{"formula": "Sr2ZrTiO6", "sg": "I4/m", "case": "P substituting for O (6-fold site), 1 in 24", "xc": "PBEsol", "net spin magnetisation per cell [μB]": 1, "highest spin moment of any atom [μB]": 0.323}
{"formula": "AgZn₂", "sg": "P6₃/mmc", "xc": "MACE-MPA-0 (machine-learned potential)", "volume [Å³/atom]": 15.6}